3C-silicon carbide, (111) in-plane biaxial strain of -1.5% by GLLB-SC → CBM effective mass 0.30 m_0; vs observed: unstrained SiC (zincblende, F-43m): electron mass = 0.31 m_e
Sr2ZrSnO6 in P4/mbm by LAK → CBM effective mass 0.39 m_0
hexagonal MoS2Se2W in P-6m2, hexagonal, uniaxially strained by +1.5% along [1-100], zero transverse strain by GFN1-xTB (tight binding) → CBM effective mass 0.57 m_0
InAlO3 in P63/mmc, +1% biaxial strain in the (0001) plane by PBEsol → CBM effective mass 0.26 m_0
orthorhombic GeO8Si3 in Pmmm, orthorhombic, under an applied pressure of 5 GPa by LDA → CBM effective mass 0.53 m_0
trigonal BiLuO3 in P3m1, trigonal by PBE+D3(BJ) → CBM effective mass 0.41 m_0
monoclinic Ge5N8Sn in Pm, monoclinic, (100) in-plane biaxial strain of -0.5% by r2SCAN → CBM effective mass 0.23 m_0
trigonal BeCd2S2Se in P3m1, trigonal by GLLB-SC → CBM effective mass 0.19 m_0
monoclinic LuO8ScTa2 in P2, monoclinic by SCAN → CBM effective mass 1.84 m_0
Sn2TeO5 in C2/c by PBEsol → CBM effective mass 0.42 m_0
α-quartz GeO2 in P3221, +2% biaxial strain in the (10-10) plane by mBJ → CBM effective mass 0.56 m_0
Sr2HfSnO6 in Fm-3m by mBJ → CBM effective mass 0.41 m_0
monoclinic IPSn in Cm, monoclinic by PBEsol → CBM effective mass 0.23 m_0
orthorhombic GeO8Si2Sn in Cmm2, orthorhombic, (001)-plane biaxial strain: -3%, cell clamped out of plane by PBE → CBM effective mass 0.31 m_0
orthorhombic BGa2P3 in Imm2, orthorhombic, under an applied pressure of 10 GPa by PBE+D4 → CBM effective mass 0.32 m_0
LiCaGaP2 in I-4m2 by RPBE → CBM effective mass 0.29 m_0
monoclinic Ge3O8Ti in C2/m, monoclinic by r2SCAN → CBM effective mass 1.37 m_0
monoclinic Mg4Pb4S7Se in Cm, monoclinic, (100) in-plane biaxial strain of -0.5% by WC → CBM effective mass 0.68 m_0
trigonal MgO3Zn2 in P3m1, trigonal, under an applied pressure of 8 GPa by rev-vdW-DF2 → CBM effective mass 0.22 m_0
rhombohedral N5Sc2Y3 in R-3m, rhombohedral by r²SCAN+rVV10 → CBM effective mass 0.22 m_0
Mo3O12W, two-dimensional crystal, biaxially strained in plane by -1% by LDA → CBM effective mass 0.50 m_0
CdI2, sheet, +1% biaxial strain in its plane by PW91 → CBM effective mass 0.51 m_0
Ruddlesden–Popper Sr3Ti2O7 in I4/mmm, -1% biaxial strain in the (001) plane by AM05 → CBM effective mass 0.57 m_0
trigonal Al2GaIn3P6 in P3m1, trigonal by PBEsol → CBM effective mass 0.13 m_0